Computed values

formula  case  method  result
first intermediate in the aqueous cleavage of the Sn-O bond of Sn(CH3)2(OH)-OSn(OH)2CH3 (a cluster model of a tin-oxo resist) by HF  3 further explicit waters, etchant at 1 mol/L, a path on which the metal first binds the new group; at this point: with the bond whole and a new group other than water on the metal  ωB97M-V/SMD//B3LYP-D4  Wiberg bond index of the Sn–O bond to the leaving group 0.63; central Sn atomic charge (IAO) 1.75 e; leaving O atom charge (IAO) -1.00 e; Wiberg bond order of the new Sn–F bond 0.38
the first transition state in the aqueous cleavage of the Sn-O bond of Sn(CH3)(OH)2-OSn(OH)2CH3 (a cluster model of a tin-oxo resist) by HF2⁻  3 further explicit waters, etchant at 1 mol/L, a path on which the metal first binds the new group; at this point: Sn-F forms and H transfer  ωB97M-V/SMD//B3LYP-D4  Wiberg bond index of the Sn–O bond to the leaving group 0.32; leaving O atom charge (IAO) -0.87 e
reaction intermediate for cleavage of the Sn–O bond in Sn(OH)3-OSn(OH)3 (SnO2 cluster model) by H3PO4 in aqueous solution  3 further explicit waters, etchant at 1 mol/L, a path on which the metal first binds the new group; at this point: with the bond whole and a new group other than water on the metal  ωB97M-V/SMD//B3LYP-D4  Wiberg bond index of the Sn–O bond to the leaving group 0.39; central Sn atomic charge (IAO) 1.96 e; leaving O atom charge (IAO) -0.85 e
third transition state (TS3) on the pathway in which HF2⁻ attacks Sn(OH)3-OSn(OH)3 (a cluster representing SnO2) in water and cleaves its Sn–O bond  4 further explicit waters, etchant at 1 mol/L, a path on which the metal first binds the new group; at this point: Sn-O breaks  ωB97M-V/SMD//B3LYP-D4  Wiberg bond index of the Sn–O bond to the leaving group 0.05; central Sn atomic charge (IAO) 2.03 e; leaving O atom charge (IAO) -0.90 e
second transition state in the aqueous cleavage of the Sn-O bond of SnF3-OSi(OH)3 (a cluster model of a silicate of Sn) by HF2⁻  3 further explicit waters, etchant at 1 mol/L, a path on which the metal first binds the new group; at this point: Sn-F forms and H transfer  ωB97M-V/SMD//B3LYP-D4  Wiberg bond index of the Sn–O bond to the leaving group 0.65; central Sn atomic charge (IAO) 2.15 e; leaving O atom charge (IAO) -1.03 e; Wiberg bond order of the Sn–F bond being formed 0.04